When WTa2S2Se4 (space group Cm) is calculated with GGA-PBEsol, the density of states within about 0.2 eV of the Fermi energy is 0.227 states/eV per atom. When MgTa2C (space group No. 160) is calculated with WC, the density of states within about 0.2 eV of the Fermi energy is 0.400 states/eV per atom and the mean Fermi velocity ⟨vF⟩ is 2.944 10⁵ m/s. When Cu5InGe (space group No. 123) is calculated with DFT-LDA, the density of states within about 0.2 eV of the Fermi energy is 0.338 states/eV per atom. We ran GGA-PBEsol on V3Nb (space group No. 123) (on the lattice of V3W) and found that its density of states within about 0.2 eV of the Fermi energy is 1.671 states/eV per atom, its mean Fermi velocity ⟨vF⟩ is 3.621 10⁵ m/s, its directionally averaged bare plasma frequency is 7.801 eV, its ab-plane unscreened plasma frequency is 7.723 eV, its Drude plasma energy ħω_p along the c axis is 7.954 eV and its ρ0λ averaged over transport directions is 3.780 10⁻¹⁶ Ω m². When Ru5GeSi4 (space group P4/mmm) is calculated with GGA-PBEsol, the density of states within about 0.2 eV of the Fermi energy is 0.100 states/eV per atom, the Voigt–Reuss–Hill shear modulus is 114.3 GPa, the aggregate Young's modulus Y (VRH) is 300.5 GPa, the C11 is 516.1 GPa, the C12 is 148.8 GPa and the C13 is 150.7 GPa. When SrCaF2 (space group No. 166) is calculated with HSE, the density of states within about 0.2 eV of the Fermi energy is 0.142 states/eV per atom, the Voigt–Reuss–Hill shear modulus is 21.58 GPa, the aggregate Young's modulus Y (VRH) is 55.54 GPa, the C11 is 72.57 GPa, the C12 is 29.96 GPa and the C13 is 27.40 GPa. We ran GGA-PBEsol on AgTi4SnC2 (space group No. 187) and found that its density of states within about 0.2 eV of the Fermi energy is 0.614 states/eV per atom, its Voigt–Reuss–Hill shear modulus is 76.17 GPa, its aggregate Young's modulus Y (VRH) is 194.2 GPa, its C11 is 278.3 GPa, its C12 is 98.80 GPa and its C13 is 68.64 GPa. We ran PBEsol+D3(BJ)+U on Dy2CuAu (space group No. 225) and found that its density of states within about 0.2 eV of the Fermi energy is 4.093 states/eV per atom, its mean Fermi velocity ⟨vF⟩ is 0.798 10⁵ m/s, its DOS spin polarization near EF is -87.88 % and its maximum site-projected spin moment is 4.788 μ_B. We ran WC on Ti6PdIn (space group No. 200) (remark: doubtful: the average over energy may be far from the value at the Fermi level itself, and can even change the other way) and found that its density of states within about 0.2 eV of the Fermi energy is 1.311 states/eV per atom. We ran GGA-PBEsol on BaHfSb2 (space group No. 166) and found that its density of states within about 0.2 eV of the Fermi energy is 0.236 states/eV per atom and its mean Fermi velocity ⟨vF⟩ is 6.143 10⁵ m/s. We ran r²SCAN on HfW2Si6 (space group No. 21) (remark: doubtful: the average over energy may be far from the value at the Fermi level itself, and can even change the other way) and found that its density of states within about 0.2 eV of the Fermi energy is 0.226 states/eV per atom. When beta1-Cu3Al (-0.75% uniaxial strain along [111]) is calculated with r2SCAN+D3(BJ), the density of states within about 0.2 eV of the Fermi energy is 0.251 states/eV per atom, the mean Fermi velocity ⟨vF⟩ is 12.29 10⁵ m/s, the energy difference ΔE with respect to the unstrained lattice is 0.648 meV per atom and the uniaxial stress (tension positive) is -2.429 GPa. When ZnSn (space group P-6m2) is calculated with PBEsol+SOC, the density of states within about 0.2 eV of the Fermi energy is 0.434 states/eV per atom and the mean Fermi velocity ⟨vF⟩ is 13.13 10⁵ m/s. When PbRu2O6 (space group No. 162) (on the lattice of PbMn2O6) is calculated with GGA-PBEsol, the density of states within about 0.2 eV of the Fermi energy is 0.638 states/eV per atom. When TaNiGe (space group No. 187) is calculated with DFT-LDA, the density of states within about 0.2 eV of the Fermi energy is 0.648 states/eV per atom and the mean Fermi velocity ⟨vF⟩ is 2.305 10⁵ m/s. We ran r2SCAN+SOC on Nb6MoRh (space group No. 65) and found that its density of states within about 0.2 eV of the Fermi energy is 0.583 states/eV per atom. When TaRuAl (space group Cmcm) is calculated with vdW-DF2, the density of states within about 0.2 eV of the Fermi energy is 0.445 states/eV per atom. We ran HSE on K3ZnF6 (space group No. 2) (+3% biaxial strain in the (001) plane) (remark: doubtful: a missing or small moment may come from starting with too little spin, or none) and found that its density of states within about 0.2 eV of the Fermi energy is 0.562 states/eV per atom. We ran HSE on AgSn2 (space group I4/mcm) and found that its density of states within about 0.2 eV of the Fermi energy is 0.396 states/eV per atom. We ran DFT-LDA on Mg2Pd2Ga (space group No. 71) and found that its density of states within about 0.2 eV of the Fermi energy is 0.355 states/eV per atom. When Ru3IrNi2 (space group No. 156) is calculated with HSE (remark: doubtful: the cells may be in different spin or electronic states, so their differences needn't come from the stated change), the density of states within about 0.2 eV of the Fermi energy is 0.681 states/eV per atom. When NiSn (space group No. 194) is calculated with WC, the density of states within about 0.2 eV of the Fermi energy is 0.522 states/eV per atom and the mean Fermi velocity ⟨vF⟩ is 7.018 10⁵ m/s. When LaAl2Si2 (space group P-3m1) is calculated with GGA-PBEsol, the density of states within about 0.2 eV of the Fermi energy is 0.385 states/eV per atom. When CdHf3N4 (space group Pm-3m) is calculated with AM05, the density of states within about 0.2 eV of the Fermi energy is 0.159 states/eV per atom.